First-principles data

Crystal  Space group  Case  Theory  Remark  Result
cubic AlRh  Pm-3m, No. 221  Sc dopant on an Al site (Sc_Al)  r²SCAN  -  Sc Bader charge 1.56 e; local magnetic moment on Sc 0 Bohr magnetons; relaxation volume 6.3 Å^3; nearest Sc–Rh separation 2.64 Å; nearest Sc–Al separation 2.99 Å
cubic Sc2O3  Ia-3, No. 206  vacancy–vacancy defect pair (V_Sc–V_O), charge -3, on the Sc site with 6 O at 2.12 Å  r²SCAN  the vacancy's electrons may be shared out unevenly  Bader atomic charge at a single Sc site (distance to defect centre: 3.2 Å) 2.05 e; Bader atomic charge at a single O site (distance to defect centre: 3.3 Å) -1.40 e; Bader charge on a single O atom at 3.4 Å from the defect centre, the lower of 2 distinct values there -1.39 e; Bader charge of one O atom 3.4 Å from the defect center (higher value of the 2 types at that distance) -1.31 e; Bader atomic charge at a single Sc site (distance to defect centre: 3.4 Å) 2.06 e; Bader atomic charge at a single O site (distance to defect centre: 3.5 Å) -1.41 e
cubic HfN  Fm-3m, No. 225  substitutional Sc on the Hf site at the coherent (111) twin boundary with the mirror plane on the cation layer  r²SCAN  -  net atomic charge of Sc from Bader analysis, site nearest the fault plane 1.63 e; d_NN(Sc), site closest to fault plane 2.331 Å; Q_Bader(Sc), far from the fault 1.73 e; nearest-neighbor distance of Sc far from the fault 2.259 Å; relaxation volume far from the fault -0.8 Å^3
cubic W  Pm-3n, No. 223  vacancy-assisted Sc migration, on W's site, paired with a vacancy of W  r²SCAN  -  scandium Bader net charge in the minimum-energy state 1.51 e; μ(Sc) in the lowest-energy state 0 Bohr magnetons; defect relaxation volume in the ground state -3.3 Å^3; d_min(Sc-W) in the lowest-energy configuration 2.75 Å
cubic AlN  F-43m, No. 216  Sc_Al at the (111) intrinsic stacking fault, charge 0  r2SCAN (VASP)  -  net atomic charge of Sc from Bader analysis, site nearest the fault plane 1.9 e; minimum Sc–N separation for the site nearest the fault plane 2.042 Å; off-site shift Δr(Sc) at the site closest to the fault 0.04 Å; Q_Bader(Sc), far from the fault 1.8 e; shortest Sc–N bond length far from the fault 2.044 Å; distance of the Sc atom from its ideal site in the bulk-like region far from the fault 0.00 Å
hexagonal TiB2  P6/mmm, No. 191  vacancy-assisted Sc migration, on Ti's site, paired with a vacancy of Ti  r²SCAN  -  scandium Bader net charge in the minimum-energy state 1.53 e; μ(Sc) in the lowest-energy state 0 Bohr magnetons; defect relaxation volume in the ground state 2.0 Å^3; d_min(Sc-B) in the lowest-energy configuration 2.40 Å; d_min(Sc-Ti) in the lowest-energy configuration 3.03 Å
hexagonal NbSi2  P6222, No. 180  vacancy-assisted Sc migration, on Nb's site, paired with a vacancy of Nb  r²SCAN  -  Q_B(Sc, TS) from Bader charge analysis 1.40 e; magnetic moment of Sc at the transition state 0 Bohr magnetons; saddle-point relaxation volume 9.0 Å^3; closest Sc-Si contact in the saddle-point configuration 2.62 Å; closest Sc-Nb contact in the saddle-point configuration 3.19 Å
one extra Sc atom in carbon-doped silicon oxide (SiCOH) with a 1:3 methyl-to-Si ratio  -  charge 0, mean over cells' lowest sites  r²SCAN  the glass is a bond-switching model  net Bader charge of Sc 2.07 e; total spin moment of the cell 1 Bohr magnetons
Sc adatom on a free-standing 1H-MoTe2 monolayer with a V_Te2 column vacancy (top and bottom Te of the same column missing)  -  where it lands  r2SCAN+rVV10  -  net Bader charge of Sc 1.38 e; m_Hirshfeld(Sc) 0.03 Bohr magnetons; total spin moment of the cell 1 Bohr magnetons; closest Sc–Mo distance 2.62 Å; closest Sc–Te distance 3.10 Å